First-principles data

Crystal & Symmetry & Theory & Computed E$_{g}$ [eV] \\
\hline
La2InSbTe6 & Cm & HSE06+D3(BJ) & 0.91 \\
MoS2 & P-6m2 & revPBE0 & 2.48 \\